First-principles data

At the r²SCAN molecular dynamics level, one impact of a neutral 50 eV Ar atom on α-quartz SiO2(0001) with 9.7 geminal silanols per nm² plus 2.8 HCl per nm² (incident along the normal, on a line that passes 1.88 Å from Cl 2.1 Å above the top and 0.48 Å from H 0.6 Å above the top, slab at 0 K) (remark: the slab is thin for this impact; one trajectory, not a mean) shows a maximum depth d_max of Ar below the topmost host atom (negative above it) of 1.42 Å.

At the DFT-HSE06 level, a Si dangling bond (backed by two N and one O) with added H near the interface of Si2N2O on Si(001) (3.4 Å into the amorphous Si2N2O from interface 2) (remark: one site in one model; shallow levels aren't counted; a lower structure may be missing; a form with H as a separate proton is probably lower) shows a charge state stable for all Fermi levels in the Si band gap of 0.00 e.

According to optB88-vdW//rev-vdW-DF2, the step H2* + Cl* → HCl* + H* on Ir(111) with a preadsorbed Cl coverage of 7.8 nm⁻² (1.03 nm² cell) (remark: not checked against measurements; the search may have missed a lower arrangement of the layer) has a reaction energy with each species adsorbed separately of -0.14 eV.

According to DFT-r2SCAN, bromine trapped by the aluminum vacancy in AlRu [#221] (Br next to 8 Ru and 6 Al) has a net Bader charge of bromine of -0.32 e and a Bader atomic volume of bromine of 14.2 Å³.